At the r2SCAN level, an O atom (bonded to 2 In and 1 Ga at 1.84 to 2.14 Å) in amorphous InGaZnO<sub>4</sub> with a low mass density of 4.75 g cm⁻³ (non-defective cell, melt-quench realization 2) (remark: such values missed their lab check; a learned potential made the glass) shows a C_Q(¹⁷O) of 4.25 MHz and a η (EFG) of 0.56.